Calculated properties

Compound  System  Method  Remark  ΔH(298 K) relative to separated reactants [kJ/mol]
pre-reaction complex of the gas-phase oxidative addition Pt(CH<sub>3</sub>)<sub>2</sub>(CO) + SiH<sub>2</sub>Cl<sub>2</sub> → Pt(SiH<sub>2</sub>Cl)(CH<sub>3</sub>)<sub>2</sub>Cl(CO)  singlet state  PBE0-D3(BJ)//ωB97X-D3(BJ)  not checked against measurements  -92.8
pre-reaction complex of the gas-phase ligand exchange RhCl₃ + SiH₂I₂ → RhCl₂I + SiH₂ClI  singlet  r²SCAN-D4//ωB97X-D3(BJ)  not checked against measurements; a ground state's spin is unsure  -86.0
gas-phase WH<sub>2</sub>Br<sub>3</sub>···BH<sub>3</sub> adduct formed prior to ligand exchange to WH<sub>3</sub>Br<sub>2</sub> and BH<sub>2</sub>Br  2S+1 = 2  PW6B95-D3(BJ)//ωB97X-D3(BJ)  not checked against measurements; strong spin-orbit coupling is left out  -131.1
pre-reaction complex of the gas-phase protolysis Ta(CH<sub>3</sub>)<sub>3</sub>Cl<sub>2</sub> + HBr → Ta(CH<sub>3</sub>)<sub>3</sub>BrCl + HCl  singlet state  r²SCAN-D4//ωB97X-D3(BJ)  not checked against measurements  -9.7
reactant complex of the gas-phase protolysis Ru(Me-amd)2(CO)2 + N2H4 → Ru(Me-amd)(NH2NH)(CO)2 + HMe-amd  singlet; HMe-amd: N,N'-dimethylacetamidine, Me-amd: N,N'-dimethylacetamidinate  PBE0-D3(BJ)//ωB97X-D3(BJ)  not checked against measurements  -31.5
an intermediate of the gas-phase ligand exchange Rh(CH2CHCH2)(CO)2 + GeH4 → RhH(CO)2 + GeH3CH2CHCH2  singlet, whose only reacting bonds are the old Rh-C and the new Rh-H  r²SCAN-D4//ωB97X-D3(BJ)  not checked against measurements  -25.3
the reactant complex of the gas-phase oxidative addition NiCl2 + SiH2Cl2 → NiH(SiHCl2)Cl2  triplet  PBE0-D3(BJ)//ωB97X-D3(BJ)  not checked against measurements  -42.0
the reactant complex of the gas-phase oxidative addition Mo(CO)5 + H2S → MoH(SH)(CO)5  singlet  r²SCAN-D4//ωB97X-D3(BJ)  not checked against measurements  -97.0